* Co1 Cu1(11-20) slab (R-3m, No. 166), film thickness 5.0 Å: PBEsol+DMFT calculated band gap Eg 0.00 eV
* Ni4 O8 Zn1 (R-3m, No. 166), neutral zinc-on-nickel antisite defect (ZnNi) (site 2 of 2), 26 atoms/cell: r2SCAN (remark: not the ground state) avg. 1NN radial relaxation around the defect (+ outward, − inward) 0.128 Å, max. displacement of host atoms 0.173 Å